First-principles data

## PrMnO$_4$ (space group I4$_1$/amd)
r2SCAN+U results
E$_f$: -2.46 eV/atom

## Sr$_2$ZnTeO$_6$ (space group C2/m)
r²SCAN results
E$_f$: -2.23 eV/atom

## LaRhPdGe$_2$ (space group P4/nmm)
r²SCAN results
E$_f$: -0.93 eV/atom

## ThSc$_2$ (space group R$\bar{3}$m)
r²SCAN results
E$_f$: 0.03 eV/atom

## LaGe (lanthanum monogermanide) (space group Pnma)
r²SCAN results
E$_f$: -0.93 eV/atom

## Sr$_2$AsI (space group R$\bar{3}$m)
r2SCAN+rVV10 results
E$_f$: -1.71 eV/atom

## Li$_3$MnNb$_4$O$_{12}$ (space group P1)
r²SCAN results
E$_f$: -2.69 eV/atom

## ZnSiBi2 (space group I-42d)
HSE06+D3 results
E$_f$: 0.25 eV/atom